First-principles data

compound  case  theory  average distance between the defect S atom and 3 neighboring C atoms [Å]
4H-SiC  S at the Si position, polytype 4H, total charge Q = 0, local symmetry Cs  RPBE at r2SCAN's lattice  1.818